Computed values

N$_{\mathrm{O}}$ in hexagonal lanthana (total spin moment of 0 μB in the +5 charge state and 1 μB in the +4 charge state) was studied in r2SCAN (remark: an unsure charge correction; from an extrapolated curve; such barriers missed their lab check, and real ones can be far lower), where its classical activation energy for electron capture at charge +5, from the CC diagram equals 1.35 eV.
Fe$_{\mathrm{Hf}}$ in ordered Hf$_{0.5}$Zr$_{0.5}$O$_2$ [Pc, #7] (total spin moment of 5 μB in the -1 charge state and 4 μB in the -2 charge state) was studied in DD-r2SCAN (remark: the host also self-traps holes; such barriers missed their lab check, and real ones can be far lower), where its classical hole trapping barrier from configuration-coordinate potential energy curves, defect charge -2 before capture equals 2.36 eV and its Marcus hole-capture barrier, q = -2 equals 2.01 eV.
As$_{\mathrm{O}}$ in baddeleyite (zirconium dioxide) (O site with Zr coordination number 4 and average bond distance 2.21 Å, supercell moment 0 μB for charge +3, 1 μB for charge +2, metastable atomic arrangement for charge +2) was studied in HSE06 (remark: it has rearranged away from the named sites; one charge is never the lowest (negative U); from an extrapolated curve; such barriers missed their lab check, and real ones can be far lower), where its classical activation energy for electron capture at charge +3, from the CC diagram equals 0.01 eV and its ΔE$_b$ for e⁻ capture (Marcus), initial charge state +3 equals 0.00 eV.
The B$_{\mathrm{Si}}$–C$_{\mathrm{Si}}$ center in beta-silicon nitride (net spin moment: 1 μB for charge 0, 0 μB for charge -1, metastable defect configuration for charge 0) was studied in DD-r2SCAN (remark: the pair isn't bound at some charges; from an extrapolated curve; such barriers missed their lab check, and real ones can be far lower), where its classical hole trapping barrier from configuration-coordinate potential energy curves, defect charge -1 before capture equals 0.15 eV.
The N$_{\mathrm{O}}$–V$_{\mathrm{Ga}}$ center in β-gallium(III) oxide [C2/m, #12] (with the Ga site 4-coordinated by O (⟨d⟩ = 1.84 Å) and the O site 3-coordinated by Ga (⟨d⟩ = 1.87 Å), net spin moment 1 μ_B at q = -1, 0 μ_B at q = -2, q = -2 metastable) was studied in r2SCAN (remark: one charge is never the lowest (negative U); a lower electronic state was found; the host also self-traps holes; from an extrapolated curve; such barriers missed their lab check, and real ones can be far lower), where its classical hole trapping barrier from configuration-coordinate potential energy curves, defect charge -2 before capture equals 0.60 eV.
Au$_{\mathrm{Mg}}$ in B1 magnesia (total spin moment of 2 μB in the +1 charge state and 1 μB in the 0 charge state) was studied in HSE06 (remark: the spin is unsure; the carrier changes its orbital on the way; from an extrapolated curve; such barriers missed their lab check, and real ones can be far lower), where its classical activation energy for electron capture at charge +1, from the CC diagram equals 1.53 eV.
Be on Ga's site next to a vacancy of Ga in wurtzite GaN [P63mc] (net spin 1 μB at charge +1 and 0 μB at charge 0, in a metastable form at charge 0) was studied in DD-r2SCAN (remark: the same atoms are lower as another defect; from an extrapolated curve; such barriers missed their lab check, and real ones can be far lower), where its classical hole trapping barrier from configuration-coordinate potential energy curves, defect charge 0 before capture equals 0.66 eV.
Within r2SCAN, Au on Si's site next to interstitial vanadium (V, which isn't a vacancy) in diamond cubic Si [Fd-3m] (net spin 2 μB at charge +2 and 1 μB at charge +1) (remark: may be a broken-symmetry spin state; one charge would lose its carrier to a band; such barriers missed their lab check, and real ones can be far lower) is found to have a classical hole trapping barrier from configuration-coordinate potential energy curves, defect charge +1 before capture of 0.07 eV and a Marcus hole-capture barrier, q = +1 of 0.07 eV.
Within DD-r2SCAN, Nb$_{\mathrm{In}}$ in zincblende indium(III) phosphide (total spin moment of 1 μB in the +1 charge state and 2 μB in the 0 charge state) (remark: from an extrapolated curve; such barriers missed their lab check, and real ones can be far lower) is found to have a classical hole trapping barrier from configuration-coordinate potential energy curves, defect charge 0 before capture of 0.43 eV.
Within r2SCAN, Li$_{\mathrm{Al}}$ in wurtzite aluminum nitride [P6$_3$mc, #186] (total spin moment of 1 μB in the -1 charge state and 0 μB in the -2 charge state) (remark: such barriers missed their lab check, and real ones can be far lower) is found to have a classical activation energy for electron capture at charge -1, from the CC diagram of 2.23 eV and a Marcus hole-capture barrier, q = -2 of 0.21 eV.
Within HSE06, the C$_{\mathrm{O}}$–Cu$_{\mathrm{i}}$ center in alpha-quartz silicon dioxide [P3$_2$21, #154] (net spin moment: 1 μB for charge -2, 0 μB for charge -3, metastable defect configuration for charge -3) (remark: one charge is never the lowest (negative U); an unsure charge correction; such barriers missed their lab check, and real ones can be far lower) is found to have a classical activation energy for electron capture at charge -2, from the CC diagram of 0.17 eV and a ΔE$_b$ for e⁻ capture (Marcus), initial charge state -2 of 0.14 eV.
Within HISS, the H$_{\mathrm{i}}$–O$_{\mathrm{i}}$ center in zincblende Si$_{0.5}$Ge$_{0.5}$ [F$\bar{4}$3m, #216] (ordered-alloy cell, spin magnetization 0 μB with defect charge +1 and 1 μB with defect charge 0, defect charge 0 taken in a metastable atomic arrangement) (remark: one charge is never the lowest (negative U); one charge would lose its carrier to a band; depends on the cell's size; such barriers missed their lab check, and real ones can be far lower) is found to have a classical activation energy for electron capture at charge +1, from the CC diagram of 0.01 eV and a ΔE$_b$ for e⁻ capture (Marcus), initial charge state +1 of 0.01 eV.
Within DD-r2SCAN, the Sr$_{\mathrm{Hf}}$–V$_{\mathrm{O}}$ center in m-hafnia (O site with 3 Hf ligands, mean bond length 2.08 Å, net spin moment 1 μB when the charge is +1 and 0 μB when it is 0) (remark: one charge is never the lowest (negative U); the host also self-traps holes; from an extrapolated curve; such barriers missed their lab check, and real ones can be far lower) is found to have a classical hole trapping barrier from configuration-coordinate potential energy curves, defect charge 0 before capture of 0.01 eV and a Marcus hole-capture barrier, q = 0 of 0.02 eV.
The Zn$_{\mathrm{Ga}}$–V$_{\mathrm{As}}$ center in zincblende gallium(III) arsenide [F$\bar{4}$3m, #216] (net spin moment: 1 μB for charge +1, 0 μB for charge 0, metastable defect configuration for charge 0) was studied in r2SCAN (remark: one charge is never the lowest (negative U); one vibration describes it poorly; one charge would lose its carrier to a band; such barriers missed their lab check, and real ones can be far lower), where its classical activation energy for electron capture at charge +1, from the CC diagram equals 0.19 eV.
Within HSE06, Zn$_{\mathrm{Y}}$ in bixbyite yttria (Y site with 6 O ligands, mean bond length 2.28 Å, net spin moment 2 μB when the charge is +1 and 1 μB when it is 0) (remark: the same atoms are lower as another defect; the carrier changes its orbital on the way; the host also self-traps holes; such barriers missed their lab check, and real ones can be far lower) is found to have a classical hole trapping barrier from configuration-coordinate potential energy curves, defect charge 0 before capture of 0.01 eV and a Marcus hole-capture barrier, q = 0 of 0.02 eV.
Within HSE06, Au on Zn's site in zinc-blende ZnS [F-43m] (net spin 1 μB at charge 0 and 0 μB at charge -1) (remark: from an extrapolated curve; such barriers missed their lab check, and real ones can be far lower) is found to have a classical hole trapping barrier from configuration-coordinate potential energy curves, defect charge -1 before capture of 0.58 eV.
Li on Zn's site next to Sn on Ga's site in InGaZnO4 [P2/m] (with its cations ordered, net spin 1 μB at charge +1 and 0 μB at charge 0) was studied in HISS (remark: such barriers missed their lab check, and real ones can be far lower), where its classical activation energy for electron capture at charge +1, from the CC diagram equals 0.62 eV.
Within HISS, Fe$_{\mathrm{Si}}$ in 4H-silicon carbide (at the h site of Si, total magnetic moment 4 μ_B for q = 0 and 5 μ_B for q = -1) (remark: from an extrapolated curve; such barriers missed their lab check, and real ones can be far lower) is found to have a classical hole trapping barrier from configuration-coordinate potential energy curves, defect charge -1 before capture of 0.42 eV.
Within DD-r2SCAN, Au$_{\mathrm{In}}$ in cubic indium(III) oxide (In site with O coordination number 6 and average bond distance 2.18 Å, supercell moment 1 μB for charge +1, 0 μB for charge 0, metastable atomic arrangement for charge 0) (remark: one charge is never the lowest (negative U); such barriers missed their lab check, and real ones can be far lower) is found to have a classical activation energy for electron capture at charge +1, from the CC diagram of 0.01 eV and a ΔE$_b$ for e⁻ capture (Marcus), initial charge state +1 of 0.02 eV.
Within HISS, Ga$_{\mathrm{Ti}}$ in rutile titania (total spin moment of 2 μB in the +1 charge state and 1 μB in the 0 charge state) (remark: depends on the cell's size; from an extrapolated curve; such barriers missed their lab check, and real ones can be far lower) is found to have a classical activation energy for electron capture at charge +1, from the CC diagram of 0.63 eV and a ΔE$_b$ for e⁻ capture (Marcus), initial charge state +1 of 0.53 eV.
Within r2SCAN, the La$_{\mathrm{Al}}$–V$_{\mathrm{O}}$ center in alpha-aluminum oxide [R$\bar{3}$c, #167] (total spin moment of 1 μB in the +1 charge state and 0 μB in the 0 charge state) (remark: such barriers missed their lab check, and real ones can be far lower) is found to have a classical activation energy for electron capture at charge +1, from the CC diagram of 0.63 eV, a ΔE$_b$ for e⁻ capture (Marcus), initial charge state +1 of 0.54 eV, a classical hole trapping barrier from configuration-coordinate potential energy curves, defect charge 0 before capture of 1.27 eV and a Marcus hole-capture barrier, q = 0 of 1.23 eV.